Computed values

According to r²SCAN+rVV10, Co<sub>5</sub>AgNi<sub>4</sub> (space group P3m1, no. 156) has a net magnetic moment μ of 1.2 Bohr magnetons per atom.

At the rVV10 level, Al4TeSeS2 (space group P3m1) (at 1.5 GPa) shows a lowest optical phonon frequency at Γ (imaginary shown as negative) of 29.07 cm-1.

At the PET-OMAD-S (machine-learned potential) level, ZnMg (space group P4/mmm, no. 123) (remark: doubtful) shows a compression modulus of 53 GPa.

According to rev-vdW-DF2, Nb<sub>2</sub>WMoS<sub>8</sub> (space group P-6m2, no. 187) (-0.5% uniaxial strain parallel to [11-20]) has an avg. transverse strain ε<sub>T</sub> of 0.098 %.

According to DFT (PBE), YAl<sub>2</sub>P (space group P6<sub>2</sub>22, no. 180) has an electronic density of states near the Fermi level (within about 0.4 eV) of 0.536 states/eV per atom.

At the DFT (PBE) level, CdSn<sub>2</sub>Se<sub>2</sub>Te (space group Imm2, no. 44) (remark: doubtful: it includes the strain energy of another functional's geometry) shows a formation energy from the elements of -0.4 eV atom⁻¹.

At the DFT (PBEsol) level, an atomically thin sheet of boron phosphide shows an IP of 5.2 eV.

At the PBE+D3(BJ) level, GeSiCSn (space group P3m1, no. 156) (+1.2% uniaxial strain parallel to [0001]) shows an electronic density of states near the Fermi level (within about 0.2 eV) of 0.062 states/eV per atom, an energy difference ΔE with respect to the unstrained lattice of 1.967 meV atom⁻¹ and a uniaxial stress (+ tensile, − compressive) of 2.650 GPa.